DFT results

ordered In0.5Al0.5Se0.25S0.75 (space group Cm, No. 8), Cm order with 60% unlike pairs by r²SCAN => density of states within about 0.4 eV of the Fermi energy 0.070 states/eV per atom, total energy with respect to the Cm configuration with 40% unlike-atom pairs -5.889 meV/atom
C8H6CrSe4 (space group P-1, No. 2) by r2SCAN+rVV10 (remark: doubtful) => hole eff. mass (directional harmonic avg.) 2.413 mₑ